Formula; Space group; Functional; Result
monoclinic C12H8MoN2O4Zn; #11; r2SCAN+rVV10; "electrons per atom (filled shells, Mo 4d) 3.5; band centre from the valence band top (filled shells, Mo 4d) -3.85 eV; electrons per atom (filled shells, C 2p) 2.8; band centre from the valence band top (filled shells, C 2p) -5.00 eV; electrons per atom (filled shells, O 2p) 4.9; band centre from the valence band top (filled shells, O 2p) -2.22 eV"
tetragonal Au2Cu5Ge; #139; r²SCAN; "electrons per atom (filled shells, Cu 3d) 9.8; band centre from the Fermi level (filled shells, Cu 3d) -3.09 eV; electrons per atom (filled shells, Au 5d) 9.7; band centre from the Fermi level (filled shells, Au 5d) -4.76 eV; electrons per atom (filled shells, Ge 4s) 1.6; band centre from the Fermi level (filled shells, Ge 4s) -9.25 eV"
YMg6Zr; P-6m2; r²SCAN; "electrons per atom (filled shells, Y 4d) 3.0; band centre from the Fermi level (filled shells, Y 4d) -1.16 eV; electrons per atom (filled shells, Zr 4d) 3.9; band centre from the Fermi level (filled shells, Zr 4d) -0.99 eV"
monoclinic AgGa2Zn8; #12; r²SCAN; "electrons per atom (filled shells, Ag 4d) 9.8; band centre from the Fermi level (filled shells, Ag 4d) -5.61 eV; electrons per atom (filled shells, Zn 3d) 10; band centre from the Fermi level (filled shells, Zn 3d) -7.87 eV; electrons per atom (filled shells, Ga 4s) 1.5; band centre from the Fermi level (filled shells, Ga 4s) -6.42 eV"
Au8Ga2Si; C2/m; r²SCAN; "electrons per atom (filled shells, Si 3p) 2.8; band centre from the Fermi level (filled shells, Si 3p) -4.67 eV"
orthorhombic AsGaRh4; #26; r²SCAN; "electrons per atom (filled shells, Rh 4d) 8.3; band centre from the Fermi level (filled shells, Rh 4d) -2.68 eV; electrons per atom (filled shells, Ga 4s) 1.1; band centre from the Fermi level (filled shells, Ga 4s) -7.45 eV; electrons per atom (filled shells, Ga 4p) 2.1; band centre from the Fermi level (filled shells, Ga 4p) -3.90 eV"
C12H32CaO19; C2; r2SCAN+rVV10; "electrons per atom (filled shells, H 1s) 0.5; band centre from the valence band top (filled shells, H 1s) -5.81 eV; electrons per atom (filled shells, C 2p) 2.5; band centre from the valence band top (filled shells, C 2p) -5.18 eV; electrons per atom (filled shells, O 2p) 4.8; band centre from the valence band top (filled shells, O 2p) -3.52 eV"
monoclinic Ag5Ba2LaO6; #12; r²SCAN; "electrons per atom (filled shells, La 4f) 0.3; band centre from the valence band top (filled shells, La 4f) -1.28 eV; electrons per atom (filled shells, O 2p) 5.1; band centre from the valence band top (filled shells, O 2p) -1.97 eV"